First-principles data

According to DFT-r2SCAN, orthorhombic BeSiN2 [Pna21] has a density ρ of 3.24 g/cm3, a formation energy with respect to competing phases of -143 meV atom⁻¹ and an atomisation energy per atom of 5.91 eV/atom. Experiment gives BeSiN2 (Pna21) a density of 3.24 g/cm³ (298 K, X-ray).
According to r²SCAN with independent particles and optB86b-vdW's gap, where absorption reaches 1 per μm, SnPH2I [Immm, #71] (remark: by direct transitions alone, 0.61 eV above the indirect gap) has a photon energy at α = 1 × 10⁴ cm⁻¹ of 1.33 eV.
According to DFT-r2SCAN, TiCuAl2 [P4/mmm, #123] has a heat of formation of -0.41 eV/atom.
At the DFT-r2SCAN level, ZrCuGa2 [P4/mmm, #123] shows a magnetic moment per atom of 0.00 Bohr magnetons per atom.
According to DFT-r2SCAN, LaOsN [P4_2/mmc, #131] has a density ρ of 10.38 g/cm3, a formation energy with respect to competing phases of 291 meV atom⁻¹, an atomisation energy per atom of 6.34 eV/atom and a total density of states (TDOS) at E_F of 0.44 per eV per atom.
According to DFT-r2SCAN, the (211) surface of Ho2Zr2O7 [Fd-3m] has a surface energy of 1.64 J m⁻².
According to r²SCAN+D4, CdI2-type hafnium diselenide has a lowest directional κ_L at 300 K (r2SCAN+vdW) of 1.55 W/m-K, an average phonon linewidth-to-frequency ratio at 300 K from the Boltzmann transport equation with r2SCAN of 2.9 %, a max-to-min anisotropy ratio of the phonon thermal conductivity at 300 K from r²SCAN BTE calculations of 7.43, a phonon mean free path at 50% cumulative lattice thermal conductivity at 300 K (BTE, r2SCAN) of 69.9 nm, an average lattice thermal conductivity κ_L at 300 K without isotope scattering (Boltzmann transport equation, r2SCAN) of 8.25 W/m-K and a r2SCAN-BTE phonon thermal conductivity at 300 K, maximised over all directions of 11.50 W/m-K.
At the r²SCAN, from the optical spectrum level, Na11Li2Bi [P4/mmm, #123] shows a free-carrier plasma energy of 4.58 eV.